Relaxed structures from a DFT study of these cases:
- HfCl4 adsorbed on a full inhibitor layer of butanethiol (bound by BuSH → C4H9S* + ½ H2; 7.0 per nm²) on bare Rh(111)
- the reaction [C4H9S]* + HfCl4 → Cl* + [C4H9S]HfCl3 at a full inhibitor layer of butanethiol (bound by BuSH → C4H9S* + ½ H2; 7.0 per nm²) on bare Rh(111)
- the reaction HfCl4 → HfCl3* + Cl* at a full inhibitor layer of butanethiol (bound by BuSH → C4H9S* + ½ H2; 7.0 per nm²) on bare Rh(111)
- HfCl4 adsorbed on a full inhibitor layer of butanethiol (bound by BuSH → C4H9S* + ½ H2; 7.0 per nm²), less one molecule per cell, on bare Rh(111)
- the reaction [C4H9S]* + HfCl4 → Cl* + [C4H9S]HfCl3 at a full inhibitor layer of butanethiol (bound by BuSH → C4H9S* + ½ H2; 7.0 per nm²), less one molecule per cell, on bare Rh(111)
- the reaction HfCl4 → HfCl3* + Cl* at a full inhibitor layer of butanethiol (bound by BuSH → C4H9S* + ½ H2; 7.0 per nm²), less one molecule per cell, on bare Rh(111)

They can include metastable forms and reference structures, such as a clean host or a free molecule. Learned potentials proposed many of the starting structures, and made any amorphous part.

A slab (C24H54Rh64S6, net moment 6.7 μB), relaxed in r2SCAN+rVV10 with the first 32 atoms held:
148
Lattice="10.7142 0 0 -5.3571 9.2788 0 0 0 27.5" pbc="T T F"
Rh 0 1.546 6
Rh 2.679 1.546 6
Rh 5.357 1.546 6
Rh 8.036 1.546 6
Rh -1.339 3.866 6
Rh 1.339 3.866 6
Rh 4.018 3.866 6
Rh 6.696 3.866 6
Rh -2.679 6.186 6
Rh 0 6.186 6
Rh 2.679 6.186 6
Rh 5.357 6.186 6
Rh -4.018 8.506 6
Rh -1.339 8.506 6
Rh 1.339 8.506 6
Rh 4.018 8.506 6
Rh 1.339 0.773 8.187
Rh 4.018 0.773 8.187
Rh 6.696 0.773 8.187
Rh 9.375 0.773 8.187
Rh 0 3.093 8.187
Rh 2.679 3.093 8.187
Rh 5.357 3.093 8.187
Rh 8.036 3.093 8.187
Rh -1.339 5.413 8.187
Rh 1.339 5.413 8.187
Rh 4.018 5.413 8.187
Rh 6.696 5.413 8.187
Rh -2.679 7.732 8.187
Rh 0 7.732 8.187
Rh 2.679 7.732 8.187
Rh 5.357 7.732 8.187
Rh 1.337 2.32 10.329
Rh 4.023 2.316 10.315
Rh 9.366 2.322 10.339
Rh 5.36 4.637 10.344
Rh 8.031 4.642 10.312
Rh 2.671 9.269 10.348
Rh 6.692 2.314 10.355
Rh 2.689 4.642 10.356
Rh 0.003 4.659 10.369
Rh 1.346 6.95 10.355
Rh -1.349 6.956 10.37
Rh 4.027 6.968 10.368
Rh 6.692 6.955 10.358
Rh -2.675 9.265 10.35
Rh -0.012 9.255 10.371
Rh 5.357 9.276 10.353
Rh 5.363 1.517 12.524
Rh 0.022 1.579 12.464
Rh 2.633 1.566 12.49
Rh 8.018 1.551 12.518
Rh 4.011 3.821 12.54
Rh 6.701 3.839 12.491
Rh -1.301 3.854 12.537
Rh 1.333 3.852 12.487
Rh -2.699 6.155 12.528
Rh 1.312 8.482 12.53
Rh 0.021 6.175 12.582
Rh 2.723 6.164 12.604
Rh 5.36 6.208 12.553
Rh -4.042 8.534 12.565
Rh -1.397 8.529 12.618
Rh 4.033 8.551 12.591
S 4.442 2.443 14.326
S -2.477 4.664 14.261
S 8.583 0.484 14.398
S 4.152 5.801 14.407
S 0.984 7.214 14.409
S -2.842 8.271 14.454
H -0.831 2.393 15.168
H 1.864 1.186 15.349
H 5.912 0.001 15.552
H -0.076 0.844 15.585
C 9.697 1.388 15.557
H 6.493 2.468 15.564
H 5.731 4.071 15.559
H -1.317 6.293 15.555
C 2.443 0.339 15.723
C 5.552 3.004 15.701
H 5.358 7.406 15.698
H 3.624 7.792 15.684
H 3.469 0.686 15.82
C -1.588 5.264 15.776
C 4.353 6.99 15.8
H -0.778 8.141 15.834
C 0.306 8.244 15.797
H -0.677 4.665 15.856
H 8.03 1.874 16.814
H 7.317 5.723 16.828
C 9.006 1.389 16.913
C 4.873 2.685 17.02
H 3.888 3.165 17.049
C -2.468 5.165 17.004
H 2.044 7.841 16.987
H -4.512 8.961 17.02
C -3.424 9.071 17.047
H 4.69 1.61 17.061
H 4.805 5.334 17.082
C 4.166 6.219 17.098
C 0.958 7.784 17.09
H 8.794 0.353 17.199
H 7.956 4.124 17.167
H 3.136 5.848 17.152
H -3.029 8.058 17.198
H 0.721 6.727 17.259
H -0.799 3.125 17.803
H 0.112 1.652 17.995
C -0.899 2.056 18.015
H 6.224 0.367 18.146
H 2.012 1.693 18.074
H -1.532 6.764 18.091
C 2.338 0.66 18.235
H 6.654 2.59 18.21
H 5.886 4.151 18.236
C -1.771 5.708 18.249
H 3.424 0.713 18.275
C 5.678 3.079 18.253
C 4.495 7.041 18.34
H 5.549 7.331 18.304
H 3.928 7.978 18.322
C 0.522 8.616 18.288
H -0.571 8.658 18.313
H -0.808 5.202 18.379
C 9.222 1.843 19.402
H 7.147 6.059 19.415
H 8.206 2.235 19.476
C -2.603 5.555 19.515
H 0.733 0.071 19.584
C 1.823 0.136 19.568
H 9.173 0.777 19.643
C 4.988 2.713 19.561
H 3.985 3.146 19.611
C 4.217 6.3 19.64
C 1.029 8.084 19.62
H 4.885 1.631 19.667
H 7.913 4.504 19.731
H 4.855 5.421 19.738
H 3.18 5.959 19.686
H 2.119 8.095 19.661
H 0.702 7.053 19.779
H -3.142 8.414 19.766
H -0.891 2.329 20.174
H 2.131 0.783 20.393
H 5.552 3.078 20.422
H -2.092 5.983 20.381
H 4.398 6.937 20.509
H 0.661 8.685 20.455

A slab (C24H54Rh64S6, net moment 7.2 μB), relaxed in r2SCAN+rVV10 with the first 32 atoms held:
148
Lattice="10.7142 0 0 -5.3571 9.2788 0 0 0 27.5" pbc="T T F"
Rh 0 1.546 6
Rh 2.679 1.546 6
Rh 5.357 1.546 6
Rh 8.036 1.546 6
Rh -1.339 3.866 6
Rh 1.339 3.866 6
Rh 4.018 3.866 6
Rh 6.696 3.866 6
Rh -2.679 6.186 6
Rh 0 6.186 6
Rh 2.679 6.186 6
Rh 5.357 6.186 6
Rh -4.018 8.506 6
Rh -1.339 8.506 6
Rh 1.339 8.506 6
Rh 4.018 8.506 6
Rh 1.339 0.773 8.187
Rh 4.018 0.773 8.187
Rh 6.696 0.773 8.187
Rh 9.375 0.773 8.187
Rh 0 3.093 8.187
Rh 2.679 3.093 8.187
Rh 5.357 3.093 8.187
Rh 8.036 3.093 8.187
Rh -1.339 5.413 8.187
Rh 1.339 5.413 8.187
Rh 4.018 5.413 8.187
Rh 6.696 5.413 8.187
Rh -2.679 7.732 8.187
Rh 0 7.732 8.187
Rh 2.679 7.732 8.187
Rh 5.357 7.732 8.187
Rh 1.329 2.32 10.348
Rh 4.013 2.319 10.323
Rh 9.369 2.322 10.349
Rh 5.353 4.626 10.341
Rh 8.027 4.638 10.309
Rh 1.347 6.947 10.345
Rh 6.687 6.952 10.35
Rh -2.681 9.271 10.338
Rh 2.672 9.265 10.341
Rh 5.351 9.268 10.343
Rh 6.7 2.312 10.362
Rh 2.688 4.649 10.401
Rh 0.01 4.651 10.362
Rh -1.347 6.96 10.355
Rh 4.013 6.95 10.362
Rh -0.017 9.263 10.354
Rh 5.378 1.517 12.522
Rh 2.623 1.57 12.486
Rh 1.323 3.837 12.497
Rh 6.696 3.84 12.485
Rh -2.711 6.168 12.506
Rh -0.021 6.159 12.522
Rh 5.359 6.196 12.538
Rh -4.028 8.508 12.544
Rh 1.309 8.527 12.492
Rh 4.03 8.498 12.492
Rh 8.024 1.54 12.562
Rh 0.003 1.562 12.559
Rh 4.01 3.822 12.571
Rh -1.325 3.873 12.553
Rh -1.394 8.556 12.613
Rh 2.7 6.169 12.967
S 1.063 7.161 14.243
S 9.372 0.963 14.299
S 4.451 2.399 14.345
S -2.464 4.768 14.279
S -2.83 8.315 14.445
S 4.353 5.798 14.502
H 2.656 1.235 15.529
H -1.338 6.489 15.525
H 1.044 0.502 15.603
H 6.508 2.249 15.57
H 5.874 3.91 15.589
H 0.011 8.763 15.614
H 1.761 9.019 15.588
C 2.111 0.309 15.722
H -0.147 2.512 15.717
H 8.822 2.834 15.688
C 5.61 2.858 15.711
H 5.457 7.569 15.69
C 0.98 8.269 15.744
C -1.137 2.056 15.795
H -0.641 4.88 15.847
C -1.569 5.449 15.758
C 4.501 7.063 15.844
H 3.706 7.802 15.75
H -3.346 5.95 16.83
C 4.921 2.58 17.034
C -2.456 5.327 16.98
H 10.096 0.434 17.11
H 8.393 0.824 17.086
C 9.393 1.272 17.078
H 4.617 1.529 17.062
H 3.998 3.171 17.086
H 7.895 4.299 17.065
H 0.408 6.705 17.098
C 1.099 7.549 17.072
H -1.859 8.711 17.093
C -2.918 8.991 17.081
H 5.273 5.566 17.167
H 3.536 5.682 17.176
C 4.451 6.288 17.153
H 2.099 7.129 17.177
H -3.468 8.051 17.206
H -0.206 8.888 18.131
H 6.824 0.085 18.171
H 1.085 0.921 18.219
H 2.706 1.557 18.161
H 6.736 2.334 18.156
C 5.794 2.886 18.244
H 6.063 3.945 18.233
H -1.461 6.786 18.198
C 0.808 8.493 18.239
C 2.135 0.631 18.259
C -1.147 2.149 18.316
H -0.156 2.617 18.291
H 8.851 2.97 18.273
C -1.748 5.733 18.268
H -0.815 5.165 18.359
C 4.517 7.148 18.408
H 5.47 7.689 18.431
H 3.743 7.921 18.368
H 7.179 6.082 19.434
C -2.596 5.531 19.514
C 9.383 1.387 19.623
H 4.904 1.48 19.637
C 5.123 2.547 19.567
C 0.959 7.85 19.61
C -2.934 9.26 19.607
H 10.107 0.575 19.719
H 8.384 0.944 19.682
H 4.177 3.085 19.676
H 7.872 4.477 19.667
H 3.392 5.799 19.675
C 4.353 6.32 19.675
H 0.329 6.963 19.705
H -1.903 8.9 19.667
H 5.129 5.556 19.755
H 1.989 7.546 19.794
H -3.584 8.399 19.778
H 2.269 0.683 20.429
H 5.757 2.815 20.416
H -2.081 5.888 20.409
H 0.675 8.546 20.403
H 9.504 2.046 20.485
H 4.399 6.939 20.574

A slab (C24H54Rh64S6, net moment 6.9 μB), relaxed in r2SCAN+rVV10 with the first 32 atoms held:
148
Lattice="10.7142 0 0 -5.3571 9.2788 0 0 0 27.5" pbc="T T F"
Rh 0 1.546 6
Rh 2.679 1.546 6
Rh 5.357 1.546 6
Rh 8.036 1.546 6
Rh -1.339 3.866 6
Rh 1.339 3.866 6
Rh 4.018 3.866 6
Rh 6.696 3.866 6
Rh -2.679 6.186 6
Rh 0 6.186 6
Rh 2.679 6.186 6
Rh 5.357 6.186 6
Rh -4.018 8.506 6
Rh -1.339 8.506 6
Rh 1.339 8.506 6
Rh 4.018 8.506 6
Rh 1.339 0.773 8.187
Rh 4.018 0.773 8.187
Rh 6.696 0.773 8.187
Rh 9.375 0.773 8.187
Rh 0 3.093 8.187
Rh 2.679 3.093 8.187
Rh 5.357 3.093 8.187
Rh 8.036 3.093 8.187
Rh -1.339 5.413 8.187
Rh 1.339 5.413 8.187
Rh 4.018 5.413 8.187
Rh 6.696 5.413 8.187
Rh -2.679 7.732 8.187
Rh 0 7.732 8.187
Rh 2.679 7.732 8.187
Rh 5.357 7.732 8.187
Rh 5.351 0.001 10.336
Rh 1.335 2.314 10.329
Rh 4.018 2.32 10.344
Rh 5.36 4.635 10.348
Rh 8.032 4.632 10.315
Rh -1.352 6.948 10.338
Rh -2.677 9.264 10.336
Rh 2.673 9.274 10.341
Rh 6.704 2.319 10.361
Rh 9.377 2.309 10.37
Rh 0.001 4.647 10.359
Rh 2.694 4.632 10.373
Rh 1.353 6.948 10.351
Rh 4.02 6.967 10.38
Rh 6.682 6.96 10.359
Rh 5.349 9.275 10.352
Rh 2.652 1.534 12.516
Rh 5.346 1.543 12.545
Rh 8.03 1.552 12.532
Rh 6.697 3.848 12.495
Rh 1.33 3.883 12.488
Rh 0.04 6.126 12.535
Rh -2.726 6.186 12.538
Rh -4.014 8.469 12.492
Rh -1.382 8.497 12.519
Rh 1.322 8.5 12.51
Rh 0.018 1.575 12.56
Rh 4.012 3.815 12.585
Rh -1.312 3.862 12.551
Rh 2.719 6.181 12.621
Rh 5.346 6.208 12.576
Rh 3.998 8.545 12.605
S -0.055 7.795 14.156
S -2.492 4.737 14.253
S 8.28 0.361 14.423
S 1.364 1.178 14.354
S 4.553 2.48 14.434
S 4.108 5.892 14.469
H 2.191 3.272 15.285
H 5.743 7.307 15.498
H 9.141 2.302 15.578
C 1.436 2.551 15.608
H 6.668 2.602 15.597
H 0.457 3.032 15.597
H 5.854 4.173 15.565
H -1.622 6.493 15.623
H 4.141 8.041 15.601
H 5.701 0.301 15.651
C 5.71 3.106 15.735
H -0.623 5.033 15.735
C 4.692 7.115 15.735
H 10.189 0.887 15.793
C 9.156 1.232 15.801
C -1.646 5.415 15.76
C -0.105 8.599 15.815
H -1.17 8.729 16.038
H 1.69 7.786 16.63
H 2.774 1.539 16.938
H 0.297 6.759 16.858
C 0.624 7.801 16.873
C 1.757 1.938 16.96
C -2.386 5.033 17.021
H 7.324 5.468 16.987
C 8.481 0.898 17.12
H 1.109 1.07 17.129
H 7.43 1.198 17.083
C 5.067 2.826 17.087
H 4.1 3.336 17.115
H 8.192 3.951 17.05
C 4.518 6.552 17.135
H 4.85 1.756 17.175
H 4.846 5.509 17.156
H 3.119 9.092 17.26
H 3.453 6.533 17.399
H 6.375 7.274 17.949
H 2.304 3.748 18.006
C 1.598 2.917 18.119
H 0.601 3.366 18.07
H 5.057 8.408 18.094
H 9.147 2.627 18.221
H 6.092 4.33 18.231
H -0.623 5.12 18.231
H -1.548 6.601 18.209
C 5.304 7.345 18.179
H 6.133 0.131 18.299
H -0.48 1.274 18.272
C 9.178 1.538 18.314
H 6.874 2.78 18.255
C 5.895 3.26 18.291
C -1.644 5.514 18.264
C 0.396 8.386 18.266
H -0.681 8.464 18.456
H 2.13 7.465 19.154
H 0.647 6.553 19.403
C 1.062 7.561 19.357
H 2.748 1.722 19.513
C 1.79 2.241 19.471
C 5.233 2.954 19.624
C -2.283 5.143 19.596
C 5.044 6.871 19.604
C 8.624 1.113 19.667
H 1.011 1.498 19.656
H 5.042 1.884 19.739
H 4.276 3.472 19.717
H 8.342 4.062 19.718
H 7.433 5.571 19.69
H 5.268 5.808 19.716
H 8.732 0.036 19.809
H 7.564 1.352 19.771
H 3.997 7.004 19.88
H 1.764 2.96 20.293
H 5.65 7.42 20.328
H 0.949 8.023 20.34
H -1.683 5.523 20.426
H 9.157 1.609 20.481
H 5.865 3.27 20.458

A slab (C20ClH45Rh64S5, net moment 7.4 μB), relaxed in r2SCAN+rVV10 with the first 32 atoms held:
135
Lattice="10.7142 0 0 -5.3571 9.2788 0 0 0 32.5" pbc="T T F"
Rh 0 1.546 6
Rh 2.679 1.546 6
Rh 5.357 1.546 6
Rh 8.036 1.546 6
Rh -1.339 3.866 6
Rh 1.339 3.866 6
Rh 4.018 3.866 6
Rh 6.696 3.866 6
Rh -2.679 6.186 6
Rh 0 6.186 6
Rh 2.679 6.186 6
Rh 5.357 6.186 6
Rh -4.018 8.506 6
Rh -1.339 8.506 6
Rh 1.339 8.506 6
Rh 4.018 8.506 6
Rh 1.339 0.773 8.187
Rh 4.018 0.773 8.187
Rh 6.696 0.773 8.187
Rh 9.375 0.773 8.187
Rh 0 3.093 8.187
Rh 2.679 3.093 8.187
Rh 5.357 3.093 8.187
Rh 8.036 3.093 8.187
Rh -1.339 5.413 8.187
Rh 1.339 5.413 8.187
Rh 4.018 5.413 8.187
Rh 6.696 5.413 8.187
Rh -2.679 7.732 8.187
Rh 0 7.732 8.187
Rh 2.679 7.732 8.187
Rh 5.357 7.732 8.187
Rh 2.673 0.006 10.319
Rh 5.361 0.003 10.346
Rh 1.347 2.32 10.332
Rh 9.376 2.314 10.345
Rh 0.004 4.628 10.327
Rh 8.026 4.638 10.307
Rh 2.675 9.273 10.314
Rh 5.343 9.261 10.347
Rh 4.022 2.348 10.394
Rh 6.69 2.333 10.352
Rh 2.696 4.633 10.392
Rh 5.348 4.636 10.353
Rh 4.005 6.949 10.362
Rh -4.012 6.962 10.361
Rh -1.347 6.968 10.353
Rh 1.351 6.951 10.367
Rh 2.639 1.508 12.515
Rh 5.397 1.498 12.528
Rh 8.038 1.544 12.548
Rh -0.008 1.563 12.459
Rh -1.343 3.841 12.511
Rh 1.302 3.8 12.5
Rh 6.744 3.849 12.49
Rh -2.686 6.176 12.491
Rh -0.053 6.186 12.476
Rh 5.409 6.243 12.494
Rh -1.343 8.486 12.519
Rh 1.289 8.502 12.5
Rh -4.055 8.493 12.557
Rh 3.992 8.522 12.571
Rh 2.577 6.19 12.829
Rh 4.037 3.714 13
S 4.23 5.609 14.182
S 2.449 0.032 14.303
S 8.233 0.158 14.325
S 0.932 5.768 14.422
Cl -2.528 4.763 14.481
S 4.763 2.178 14.566
H 0.349 8.007 15.187
H 0.818 1.461 15.351
H 2.44 2.137 15.447
H 6.968 2.507 15.492
C 1.851 1.232 15.597
H 9.584 1.656 15.665
H 5.967 3.932 15.713
C 0.641 7.082 15.69
C 9.267 0.621 15.807
C 5.971 2.844 15.779
H 4.783 9.246 15.76
C 4.251 6.124 15.942
H 3.883 7.153 15.898
H 5.31 6.15 16.22
H -1.391 6.635 16.201
H 1.605 7.242 16.176
H 2.427 5.098 16.444
C -0.407 6.607 16.681
C 3.42 5.265 16.875
H -0.227 5.557 16.943
C 2.047 0.685 16.993
H 3.877 4.28 16.972
H 2.45 8.858 17.005
H 3.064 0.287 17.08
C 8.488 0.432 17.099
C 5.566 2.373 17.168
H -3.988 9.122 17.179
H 5.794 1.308 17.284
H 7.852 1.302 17.263
H 4.48 2.443 17.278
H -0.538 8.505 17.692
H 0.861 2.229 17.926
H 2.561 2.577 17.853
C 1.849 1.77 18.046
C -0.423 7.447 17.954
H 6.025 4.248 18.111
H 2.891 6.941 18.099
H 7.318 3.082 18.221
C 3.289 5.932 18.243
H 4.623 8.598 18.172
C 9.381 0.225 18.317
C 6.228 3.183 18.279
H 10.091 1.051 18.389
H -2.514 7.152 18.435
H 0.548 7.362 18.457
H 4.283 6.061 18.686
H 1.4 5.004 18.766
C -1.534 7.019 18.903
C 2.388 5.169 19.204
H -1.435 5.962 19.168
C 2.033 1.246 19.462
H 2.805 4.192 19.451
C 8.593 0.13 19.615
H 3.04 0.842 19.593
H 2.47 8.629 19.563
H 1.327 0.44 19.677
C 5.73 2.772 19.659
H 8.085 1.073 19.829
H 5.886 1.704 19.83
H 4.659 2.961 19.755
H -1.523 7.598 19.828
H 2.256 5.719 20.138
H 1.884 2.029 20.209
H 6.239 3.319 20.455
H 3.887 9.183 20.462

A molecule (C4Cl3H9HfS), relaxed in r2SCAN+rVV10:
18
C4Cl3H9HfS
C 0.534 -1.21 1.716
C -0.869 -0.856 1.236
C -1.099 -1.172 -0.239
C -0.377 -0.245 -1.21
S -1.151 1.441 -1.218
H 1.305 -0.671 1.163
H 0.663 -0.957 2.769
H 0.726 -2.279 1.602
H -1.072 0.205 1.413
H -1.602 -1.41 1.827
H -0.755 -2.191 -0.45
H -2.167 -1.145 -0.471
H -0.441 -0.608 -2.234
H 0.688 -0.182 -0.955
Hf 0.93 2.564 -1.232
Cl 2.038 2.169 0.767
Cl 2.186 1.742 -2.997
Cl 0.466 4.806 -1.487
